Simulation summary

ordered La3PtSe1.5S0.5 (space group C2/m, No. 12) was studied in r²SCAN+rVV10, where its CIE 1976 lightness equals 48, its CIE 1976 a* coordinate equals 8, its yellowness (b*) equals -8 and its CIE 1976 a,b chroma equals 11.
Co2CuZr (space group P4/mmm, No. 123) was studied in r²SCAN, where its unscreened plasma frequency equals 3.60 eV, its √⟨v_F²⟩ equals 3.92 ×10⁵ m/s, its ρ_0 × λ equals 17.3 ×10⁻¹⁶ Ω m², its minimum plasma frequency equals 3.21 eV, its largest principal plasma frequency equals 3.79 eV and its product of bulk resistivity and mean free path (ρ_0λ) along the optimal axis equals 15.6 ×10⁻¹⁶ Ω m².